Computed values

Formula; System; Method; Electron affinity χ [eV]
Cl4 Mo1 O1 Tl1; N_{O} center in a sheet, site fraction 1/4; DFT (PBEsol); 5.89